Compound; Space group; Case; Method; Calculated min. direct gap [eV]
K₂BaMo₂O₈; R-3m, #166; +2% uniaxial strain along [1-100]; WC; 4.613
ZrMo₂O₈; C2/c, #15; -; HISS; 5.141
InAl₂NP₂; Imm2, #44; +1.5% biaxial strain in the (001) plane; PBE0-1/3; 2.959
SnGeCO₆; P312, #149; -; GW (G₀W₀@PBEsol); 2.883